compound, space group, system, functional, "activation energy for sodium migration by the vacancy mechanism along the most favourable path, calculated with HSE06 [eV]"
Na2HfS3, "C2/m, No. 12", "ion: Na, by: vacancy, directions: 1", "HSE06 (on a learned potential's structures, which DFT didn't relax again where its forces were small, with any size correction from that potential's own relaxations, and in HSE06's lattice)", 0.72